First-principles data

(100) Ga5P2As2Sb surface (I-4m2, No. 119), 8.0 Å thin film by DFT-PBE => calculated band gap 0.61 eV